* TaWSe4 (P-6m2): rev-vdW-DF2 E_form -0.7 eV per atom
* ScNbO4 (Cmmm): r²SCAN E_form -3.4 eV per atom
* Mo2ZrVSe8 (P-3m1): r²SCAN+rVV10 (remark: doubtful: it includes the strain energy of another functional's geometry) E_form -0.8 eV per atom
* InGa2Sb3 (P3m1): GGA-PBEsol E_form -0.1 eV per atom